Calculated properties

12R-Ba₄CeMn₃O₁₂ by r2SCAN+U → G 43 GPa, E 116 GPa
HfNbC₂ (space group R-3m, no. 166) by r2SCAN → G 208 GPa, E 501 GPa